Calculations on Na₂NbSbO₆ (R3) with MACE-MPA-0 (machine-learned potential) yield a volume of 13.5 Å³/atom.

Calculations on Hf₃VO₈ (C222) with LDA yield a volume of 12.7 Å³/atom.

With LDA, we obtain for SnOS (P2₁3) a volume of 15.3 Å³/atom.

Calculations on In3NAsSb (Cm) with r2SCAN yield a volume of 25.4 Å³/atom.

Calculations on NaLaNi₂O₄ (Amm2) with MACE-MPA-0 (machine-learned potential) yield a volume of 14.1 Å³/atom.

Calculations on GaAlSbAs (R3m) with PET-MAD-S 1.6 (machine-learned potential) yield a volume of 25.8 Å³/atom.

Calculations on ordered Zr₀.₂₅Hf₀.₇₅O₂ (Cmmm) with PBE yield a volume of 12.9 Å³/atom.

Calculations on Na2Au3 (Immm) with PBE yield a volume of 23.2 Å³/atom.